According to rVV10, Pt2 S6 Se1 Sn2 Te1 (Cm, No. 8) has a hole eff. mass (directional harmonic avg.) of 0.348 m_0, a Voigt–Reuss–Hill shear modulus of 24.02 GPa, a Hill Young's modulus EH of 60.42 GPa, a largest normal-mode wavenumber at the simulation cell's Brillouin-zone center of 306.4 1/cm, an E_mix (ref. SnPtS3Se and SnPtS3Te, both Pm) of 1.673 meV atom⁻¹ and a polycrystalline Poisson's ratio ν (Hill average) of 0.258. At the PET-OMat-S (machine-learned potential) level, BaAgIn2Ge (Imm2) shows a volume per atom of 27.2 A^3/atom. According to DFT (LDA), ZrRuSe (F-43m) (on the lattice of ZrRuTe) has an electronic DOS in a window of about ±0.2 eV centered on the Fermi energy of 0.297 states/eV per atom and a ⟨vF⟩ of 2.512 10⁵ m/s. At the DFT-r2SCAN level, AgInSe2O8 (C2/m) (remark: doubtful) shows a hole eff. mass (directional harmonic avg.) of 3.275 m_0. According to PBEsol+D3(BJ), BaAg2As2 (I4/mmm) has an electronic DOS in a window of about ±0.2 eV centered on the Fermi energy of 0.420 states/eV per atom. According to DFT-HSE06, Cu1 P2 Ti1 (P4/nmm, No. 129) has a calculated Eg of 0.00 eV. At the DFT-HSE06 level, Ba2 In1 O6 Ru1 (Fm-3m, No. 225) (+1.5% (111) biaxial strain, out-of-plane dimension fixed) (remark: not the ground state) shows a calculated Eg of 2.40 eV. At the MN15-L level, Au4SrAs2 (R-3m) shows an electronic DOS in a window of about ±0.2 eV centered on the Fermi energy of 0.170 states/eV per atom. At the DFT (LDA) level, Ca1 O1 (P6_3/mmc, No. 194) shows a lowest q = 0 optical phonon frequency ν_opt (minus sign if imaginary) of 194.2 1/cm, a mean electronic dielectric constant ε∞ of 3.955, a directionally averaged long-wavelength refractive index of 1.989 and an extraordinary minus ordinary refractive index of 0.057. In experiments on Ca1 O1 (Fm-3m), the electronic permittivity is 3.28 (square of refractive index). In experiments on Ca1 O1 (cubic, Fm-3m), the refractive index is 1.837 (293 K). At the DFT-HSE06 level, C4 Nb2 Ta1 Ti1 (Pmmm, No. 47) (remark: doubtful: it includes the strain energy of another functional's geometry) shows a ΔHf of -0.81 eV atom⁻¹. At the r2SCAN+D3(BJ) level, Zr2SSe3 (P1) shows a unit cell dimension a of 3.756 Å, a b of 6.504 Å, a lattice parameter c of 7.175 Å, a mass density of 5.018 g/cm³, an average nearest-neighbor distance of 2.623 Å and an average distance from Se to its 3 nearest neighbors of 2.689 Å. According to DFT-PBEsol, Mo1 Ru3 Si4 (R3, No. 146) has a bulk modulus B of 232 GPa.